Calculated properties

Crystal & Method & Remark & Result \\
\hline
non-crystalline hafnium tantalum aluminum silicon oxide (Hf₀.₆₆Ta₀.₁₆Al₀.₁Si₀.₀₈O₂.₀₃) & r²SCAN with HSE06's shift & a learned potential made the glass & calculated optical band gap (Tauc) 5.11 eV; index of refraction at 633 nm 2.007 \\
non-crystalline Zr₂₆.₂Hf₁₁.₈O₃₄.₁N₂₇.₉ & r²SCAN with HSE06's shift & a learned potential made the glass & calculated optical band gap (Tauc) 3.01 eV; index of refraction at 633 nm 2.544 \\
non-crystalline tin indium tungsten aluminum oxide (Sn₀.₅₃In₀.₂W₀.₁₈Al₀.₀₉O₂.₀₃₅) & r²SCAN with HSE06's shift & a learned potential made the glass & calculated optical band gap (Tauc) 3.40 eV; index of refraction at 633 nm 2.064 \\
non-crystalline silicon aluminum lanthanum oxide (Si₀.₄₅Al₀.₃₇La₀.₁₈O₁.₇₂₅) & r²SCAN with HSE06's shift & a learned potential made the glass & calculated optical band gap (Tauc) 6.36 eV; index of refraction at 633 nm 1.661 \\
amorphous Si58B42 oxynitride with 47% N & r²SCAN with HSE06's shift & a learned potential made the glass & calculated optical band gap (Tauc) 5.11 eV; index of refraction at 633 nm 1.684 \\
non-crystalline Se-Ge-Ga (28 at.% Ge and 23 at.% Ga, balance Se) & r²SCAN with HSE06's shift & a learned potential made the glass; this method failed a lab check: Tauc gap, between like materials & calculated optical band gap (Tauc) 0.892 eV \\
amorphous In74W20Sn6 oxide & r²SCAN with HSE06's shift & a learned potential made the glass & calculated optical band gap (Tauc) 3.16 eV; index of refraction at 633 nm 2.101 \\
non-crystalline tantalum tellurium oxide (Ta₀.₃₈Te₀.₆₂O₂.₁₉) & r²SCAN with HSE06's shift & a learned potential made the glass & calculated optical band gap (Tauc) 3.81 eV; index of refraction at 633 nm 2.165 \\
non-crystalline lanthanum titanium oxide (La₀.₅₄Ti₀.₄₆O₁.₇₃) & r²SCAN with HSE06's shift & a learned potential made the glass & calculated optical band gap (Tauc) 4.54 eV; index of refraction at 633 nm 2.145 \\
amorphous Al80Mg20 oxynitride with 9% N & r²SCAN with HSE06's shift & a learned potential made the glass & calculated optical band gap (Tauc) 4.69 eV; index of refraction at 633 nm 1.700 \\
amorphous Ge42S40Se18 & r²SCAN with HSE06's shift & a learned potential made the glass; this method failed a lab check: Tauc gap, between like materials & calculated optical band gap (Tauc) 1.51 eV \\
non-crystalline hafnium tantalum lanthanum oxide (Hf₀.₅₄Ta₀.₂₅La₀.₂₁O₂.₀₂) & r²SCAN with HSE06's shift & a learned potential made the glass & calculated optical band gap (Tauc) 5.11 eV; index of refraction at 633 nm 2.094 \\
non-crystalline hafnium silicon aluminum magnesium oxide (Hf₀.₅₄Si₀.₂₄Al₀.₁₁Mg₀.₁₁O₁.₈₃₅) & r²SCAN with HSE06's shift & a learned potential made the glass & calculated optical band gap (Tauc) 5.87 eV; index of refraction at 633 nm 1.872 \\
non-crystalline titanium gallium oxide (Ti₀.₆Ga₀.₄O₁.₈) & r²SCAN with HSE06's shift & a learned potential made the glass & calculated optical band gap (Tauc) 4.23 eV; index of refraction at 633 nm 2.202 \\
amorphous Al75Mg25 oxide & r²SCAN with HSE06's shift & a learned potential made the glass & calculated optical band gap (Tauc) 5.24 eV; index of refraction at 633 nm 1.657 \\
non-crystalline Si-Te-Ge (39 at.% Te and 17 at.% Ge, balance Si) & r²SCAN with HSE06's shift & a learned potential made the glass; this method failed a lab check: Tauc gap, between like materials & calculated optical band gap (Tauc) 0.855 eV \\